DFT results

BaHfO$_{6}$SnSr (P4$_{2}$/mmc), (001) biaxial strain, ε$_{∥}$ = -4.5%, ε$_{⊥}$ = 0
functional: PBEsol
strain energy: 86.91 meV per atom
average in-plane stress (tensile positive): -24.84 GPa